* NV⁻ in diamond (ε = (−2, +2, +2)%, [¹³C] = 0.8%): VASP (PBE) and PyCCE contact coupling a of ¹³C at C1 105 MHz, nuclear memories per centre 0.238, Ramsey time T2* 3.01 µs